First-principles data

LiRhPtAl in F4̄3m, #216 / PBEsol / resistivity of a square wire of width 8 nm at 300 K: 15.1 μΩ cm